Simulation summary

Formula, Symmetry, System, Theory, Remark, Result, experimental value
In4AlGa5As8Bi2, C2, +1.5% shear strain between [010] and [100], GGA-PBEsol, -, elastic strain energy 0.691 meV atom⁻¹; σ_shear 0.559 GPa, -
Pb₂MgSn₂S₅, "R3̄m, #166", -, SCAN+rVV10, doubtful: it includes the strain energy of another functional's geometry, heat of formation -0.71 eV/atom, -
Zr3VC3N, R3m, -, r²SCAN, -, heat of formation -1.14 eV/atom, -
Pb₂CdSnTe₄, "Cmmm, #65", -, rSCAN, doubtful: it includes the strain energy of another functional's geometry, heat of formation -0.38 eV/atom, -
TiTaNi2Al4, Pmm2, -, PET-OMat-S (machine-learned potential), -, K0 136 GPa, -
Fe₇Al, "Fm3̄m, #225", -, GGA-PBEsol, -, density ρ 7.652 g/cm3; average nearest-neighbor distance 2.522 Å; unit-cell parameter a 7.132 Å; average of the 12 shortest interatomic distances from the Fe site 2.522 Å, -
CuAuLi₈, "I4₁/a, #88", -0.5% biaxial strain parallel to (001), r2SCAN+SOC, -, volume 15.8 Å3/atom, -
FeCo, Pnma, -, r²SCAN, -, total magnetic moment per atom 2.29 Bohr magnetons per atom, "FeCo (CuZn type, Pm-3m): saturation moment per atom 2.35 μB (0 K, ordered state)"